Computed values

compound; space group; case; theory; remark; result
Fe2In3GaSe8; C2; -; PBEsol; -; "density of states within about 0.4 eV of the Fermi energy 0.388 states/eV per atom; spin polarization near the Fermi level -92.27 %; highest spin moment of any atom 3.180 μB; energy relative to the composition-weighted average of FeIn₂Se₄ and FeGa₂Se₄ in their I4̄2m forms 2.767 meV/atom"
Sc₃As₂Te; P6₃/mmc; neutral arsenic vacancy, 48-atom cell; HSE12; -; density of states within about 0.4 eV of the Fermi energy 0.272 states/eV per atom
Mg4RhAu2Ag; R-3m; neutral Rh-on-Mg antisite (next to 3 Ag, 4 Au, 6 Mg and 1 Rh), 32-atom cell; BEEF-vdW; -; density of states within about 0.4 eV of the Fermi energy 0.394 states/eV per atom
CsCl-type FeSi; -; -; PBEsol; -; density of states within about 0.4 eV of the Fermi energy 0.502 states/eV per atom
ZrTi3C2S2; P3m1; neutral S vacancy (next to 6 Ti), 32-atom cell; HSE06; -; density of states within about 0.4 eV of the Fermi energy 0.272 states/eV per atom
YHf₂Zr₃N₆; P1̄; neutral nitrogen interstitial, 36-atom cell; r2SCAN+SOC; -; density of states within about 0.4 eV of the Fermi energy 0.254 states/eV per atom
CuZnBi; -; atomically thin sheet; PBEsol; doubtful; density of states within about 0.4 eV of the Fermi energy 0.263 states/eV per atom
Ca₂RhAl₃; R3̄m; tantalum on the calcium site, 1 in 8; r²SCAN; -; density of states within about 0.4 eV of the Fermi energy 0.521 states/eV per atom
W2SnTe2S2Se2; -; sheet; r2SCAN+rVV10; -; density of states within about 0.4 eV of the Fermi energy 0.304 states/eV per atom
Pt₃Ag₅; Cmmm; -; LDA; -; density of states within about 0.4 eV of the Fermi energy 0.560 states/eV per atom
Fe₁₁Si₅; Pm3̄m; -; HSE06; -; "density of states within about 0.4 eV of the Fermi energy 0.402 states/eV per atom; spin polarization near the Fermi level -44.11 %; highest spin moment of any atom 3.090 μB"
Ca₂RhNi₃Sb₄; P4̄m2; neutral antimony antisite on the calcium site, 30-atom cell; r2SCAN+rVV10; -; density of states within about 0.4 eV of the Fermi energy 0.528 states/eV per atom